DFT results

DFT-LDA run on Al₃PAs₂ in Imm2, uniaxial [010] strain of -1% finished: atomic volume = 21.4 A^3/atom